GeCl2 adsorption complex on clean Cu(111), coverage 1.14 × 10¹⁴ cm⁻², molecular state by rev-vdW-DF2 (remark: at best metastable, as a reacted form is lower in r2SCAN+rVV10) → shortest bond length between an Ge atom of the adsorbate and an Cu atom of the surface 2.43 Å